First-principles data

AlInGa₂O₆ (R3), neutral O self-interstitial (Oᵢ), simulation box of 40 atoms | HSE06+D3(BJ) | calculated widest band gap in the vicinity of the Fermi level 4.064 eV | calculated energy gap between occupied and unoccupied states 4.064 eV
Sb₂Se₃ (Pnma), sheet, 1L nanosheet | PBEsol+D3 (remark: doubtful) | directionally averaged hole effective mass (harmonic mean) 0.523 m₀
α-WO₃ (P4/ncc), neutral W self-interstitial (Wᵢ), simulation box of 32 atoms | DFT-PBEsol | maximum host-atom displacement 0.454 Å
InGaAlAs3 (P3m1), (11-20) surface, 4.1 Å film | PBE+D3(BJ) | ionisation energy 5.2 eV
B₂Al₂P₃As (Amm2) | DFT-HSE06 | calculated energy band gap 1.2 eV
VSi2, (0001) film, about 11 Å thick, with Nb for the outermost V | DFT (LDA) (remark: doubtful) | electronic DOS in a window of about ±0.2 eV centered on the Fermi energy 0.727 states/eV per atom
Mg2SSe (P3m1), P substituting for Se (site 1 of 2), 1 in 8 | HSEsol | calculated widest band gap in the vicinity of the Fermi level 2.285 eV | calculated energy gap between occupied and unoccupied states 0.000 eV | largest local magnetic moment (spin contribution) 0.322 μB
alpha-TiBr₃, neutral O at an interstitial site (Oᵢ), titanium-rich, 32 atoms/cell | DFT-r2SCAN (remark: doubtful: it includes the strain energy of another functional's geometry) | energy of formation -2.1 eV